First-principles data

formula	space group	system	theory	remark	result
monoclinic hafnium dioxide	P21/c	Ti–Sr defect pair (TiHf–SrHf), net charge -2 e	DFT (r2SCAN)	such values missed their lab check	O 1s initial-state CLS (binding-energy scale, perfect-crystal reference) of one atom at a distance of 0.9 Å from the defect centre -0.20 eV; O 1s initial-state CLS (binding-energy scale, perfect-crystal reference) of one atom at a distance of 2.2 Å from the defect centre -0.09 eV; O 1s initial-state CLS (binding-energy scale, perfect-crystal reference) of one atom at a distance of 2.4 Å from the defect centre 0.02 eV; O 1s initial-state CLS (binding-energy scale, perfect-crystal reference) of one atom at a distance of 2.6 Å from the defect centre -0.76 eV; initial-state ΔE_B(O 1s), defective minus perfect crystal, for a single atom 3.1 Å from the defect centre (lower signed value of 2 site types there) -0.65 eV; initial-state ΔE_B(O 1s) w.r.t. perfect crystal (one atom at r = 3.1 Å from defect center, higher-valued of 2 site types at this r) -0.37 eV
monoclinic ZrO2	P21/c	Si on Zr's site next to Ta on Zr's site, charge -1	DFT (r2SCAN)	such values missed their lab check	O 1s initial-state CLS (binding-energy scale, perfect-crystal reference) of one atom at a distance of 3.1 Å from the defect centre -0.69 eV; O 1s initial-state CLS (binding-energy scale, perfect-crystal reference) of one atom at a distance of 3.2 Å from the defect centre 0.12 eV; O 1s initial-state CLS (binding-energy scale, perfect-crystal reference) of one atom at a distance of 3.3 Å from the defect centre -0.70 eV; O 1s initial-state CLS (binding-energy scale, perfect-crystal reference) of one atom at a distance of 3.4 Å from the defect centre -0.03 eV; O 1s initial-state CLS (binding-energy scale, perfect-crystal reference) of one atom at a distance of 3.5 Å from the defect centre -0.03 eV; O 1s initial-state CLS (binding-energy scale, perfect-crystal reference) of one atom at a distance of 3.7 Å from the defect centre 0.04 eV